Calculated properties

Formula; Space group; Functional; Remark; Result
monoclinic SnCsCl₃; P2₁/c; r²SCAN+rVV10; -; formation energy -1.72 eV/atom
Sr2La4As3N2; I4/mmm; r²SCAN+rVV10; -; "interband ε2 (0.5 eV) 2.8; interband ε2 (0.75 eV) 1.0; interband ε2 (1 eV) 0.37; interband ε2 (1.25 eV) 0.25; interband ε2 (1.5 eV) 2.4; interband ε2 (2 eV) 5.6"
Zn₃Pd₂Sr; Cmcm; r2SCAN; -; states at the Fermi level 0.37 per eV per atom
ScPtAu2; I-4m2; r2SCAN; -; states at Fermi level with spin-orbit coupling 0.30 per eV per atom
UCa₂Rb₃O₆; C2/m; r²SCAN+U; -; "sizes of spin moments (with spin-orbit coupling, U) 0.84 μB; net spin moment (with spin-orbit coupling) 0.94 μB per formula unit"
tetragonal tungsten bronze Ta₅Ba₃O₁₅; -; r2SCAN; -; "mean Bader charge (Ba) 1.63 e; mean Bader charge (Ta) 2.97 e; mean Bader charge (O) -1.32 e"
Zr₃Sc₄O₁₂; P1; r2SCAN; -; "mean Bader basin volume (Sc) 8.5 Å³; mean Bader basin volume (Zr) 10.0 Å³; mean Bader basin volume (O) 13.2 Å³"
Yb2RhOsO6; C2/m; r2SCAN; -; "magnetisation 0.30 T; spin polarisation at Fermi level -100 %"
Fe₇Ca₂O₁₁; C2/m; HSE06; -; "sizes of the largest moments within atomic spheres (Fe) 3.93 μB; sizes of the largest moments within atomic spheres (O) 0.20 μB"
AlRuTi₆; C2/m; r2SCAN; -; elastic constant (C46) -7.3 GPa
Os₂CeLaP₂O₂; P4mm; r2SCAN; -; states at the Fermi level 0.54 per eV per atom
Ir₃Nb; P6₃/mmc; r2SCAN; -; "nearest neighbours (Ir–Ir) 2.73 Å; nearest neighbours (Nb–Ir) 2.76 Å"
RhNiMo₂; Pmmn; r2SCAN; -; "interband ε2 (3 eV) 32; interband ε2 (5 eV) 11"
ZrUNa₂N₄; P2/m; r²SCAN + spin-orbit coupling; -; "valence spin splitting 0.00 meV; valence spin splitting coefficient α 0.00 eV Å; conduction spin splitting 0.00 meV; conduction spin splitting coefficient α 0.00 eV Å"
Li3Cu4SnO8; C2/m; HSE06; -; "sizes of the largest moments within atomic spheres (Cu) 0.75 μB; sizes of the largest moments within atomic spheres (O) 0.12 μB"
Nb4GaGe; P4/mcc; r2SCAN; -; "nearest neighbours (Ga–Ga) 2.62 Å; nearest neighbours (Ge–Ge) 2.62 Å; nearest neighbours (Nb–Ge) 2.69 Å"
Ca2Pd3Al4Si; P-4m2; r2SCAN; -; volume 18.7 Å³/atom
La3RhPd2In3; P-62m; r2SCAN; -; "electrons per atom (filled shells, La 5d) 2.1; band centre from the Fermi level (filled shells, La 5d) -2.22 eV; electrons per atom (filled shells, La 4f) 0.2; band centre from the Fermi level (filled shells, La 4f) -1.68 eV; electrons per atom (filled shells, Rh 4d) 8.4; band centre from the Fermi level (filled shells, Rh 4d) -2.12 eV"
MnNi₂Se₄; C2/m; r2SCAN; -; "quadrupole coupling size (Mn) 10.1 MHz; highest NQR line (Mn) 3.01 MHz"
CrLa₂N₄; Pnma; HSE06; -; calculated band gap 2.45 eV
Sr3Ir4Al4; I-43m; r2SCAN; -; "shear modulus 43.4 GPa; Young's modulus 114 GPa; Poisson ratio 0.32; density 8.12 g/cm³; hydrostatic bulk modulus 104 GPa; universal anisotropy index 0.00"
CrBaSi₄O₁₀; P4/ncc; r²SCAN+U; -; hole mass (in the ab plane) 34 m_e
ZrNp₃Rb₂O₁₂; R-3m; r²SCAN+U; -; "calculated least direct gap 2.36 eV; calculated band gap with spin-orbit coupling 1.85 eV"
CuNi₂CoSc₄; R-3m; r2SCAN; metallic, and in good metals electrons carry most of the heat; "bulk over shear modulus 1.92; longitudinal sound speed 5.69 km/s; transverse sound speed 3.15 km/s; mean sound speed 3.51 km/s; Debye temperature 415 K; minimum lattice thermal conductivity 1.1 W/(m K)"